DFT results

We ran r²SCAN on SiNCl (space group Pca2_1) and found that its mean atomic volume is 18 Å3/atom.